Simulation summary

r2SCAN gives the (001) surface of Ca2ScAlO5 in Pnma a surface energy γ of 1.4 J/m^2.
r2SCAN gives Ta$_{4}$MnAl$_{7}$ in R-3m, rhombohedral a magnetic moment of 0.0 μB/atom.
r2SCAN predicts that Cr$_{2}$CoB$_{2}$ in Immm, orthorhombic has a mean atomic volume of 9 Å3/atom.
r²SCAN+rVV10 gives Sc$_{3}$TaC$_{3}$ in C2/m, monoclinic a modulus of elasticity in shear of 112 GPa and a Young's modulus (Y) of 269 GPa.
r²SCAN+rVV10 gives Cs$_{2}$Co$_{3}$Sb$_{3}$ in P6$_{3}$/mcm, hexagonal a compression modulus of 37 GPa.
r2SCAN predicts that V$_{3}$B$_{7}$ in C2/m, monoclinic has a theoretical E$_{g}$ of 0.0 eV.
r2SCAN gives Mn$_{9}$Cu$_{2}$Al$_{5}$ in R-3m, rhombohedral a modulus of elasticity in shear of 48 GPa and a Young's modulus (Y) of 121 GPa.
r²SCAN+U predicts that BeV$_{2}$O$_{6}$ in C2, monoclinic has a theoretical electronic band gap with the voids filled by Li atoms of 0.98 eV.
r²SCAN+rVV10 gives Cd3SbI3 in Cmc21 a mean atomic volume of 40 Å3/atom.
r²SCAN+rVV10 predicts that CaAu(BF$_{4}$)F$_{6}$ in P3, trigonal has a formation energy of -2.4 eV per atom.
r²SCAN+rVV10 gives Ba$_{2}$MgSe$_{3}$(210) surface in Pnma, orthorhombic a surface energy γ of 0.6 J/m^2.
r2SCAN gives Hf3Mo9N16 in P2/m (remark: the magnetic order is undecided) a maximum atomic magnetic moment μ$_{max}$ of 0.95 Bohr magnetons, a saturation magnetization of 0.04 T and an absolute DOS spin polarization at E$_{F}$ of 75 %.